Co (space group P6_3/mmc, hexagonal), cleavage along a (0001) plane doped with V at Co sites, 4.78 V per nm² or 1 per 4 primitive cells of the plane, neutral cell, cut between atomic planes 1.98 Å apart
functional: r2SCAN+rVV10 on rescaled PBEsol geometries
remark: not checked against measurements
relative change in the peak traction (from the pure crystal's, estimated at PBEsol's peak opening): -3.8 %